GGA-PBE predicts that AgMg (P3m1, #156) (remark: doubtful) has a DOS near EF (about ±0.4 eV) of 0.279 states/eV per atom. In the lab, Al (fcc, Fm-3m) shows a mean surface energy of 1.169 J/m² (polycrystal, ultrasonic measurement). GGA-PBE predicts that a (11-20) slab of hexagonal close-packed aluminum (t_film = 4.3 Å) has a specific surface energy of 0.95 J/m^2. PET-OMAD-S+D3(BJ) (machine-learned potential) gives the (0001) surface of Rh2S3 (R-3c) (5.3 Å film) a specific surface energy of 1.70 J/m^2. Experimentally, In0.5Ga1.5O3 (alloy) has a band gap of 4.55 eV (PLD film). HSE06@PBE gives the neutral oxygen vacancy (site 5 of 6) in ordered In₀.₅Ga₁.₅O₃ (Cm, #8) (simulation box of 30 atoms) a calculated maximum gap around the Fermi energy of 2.199 eV and a calculated gap between the highest occupied and lowest unoccupied levels of 2.199 eV.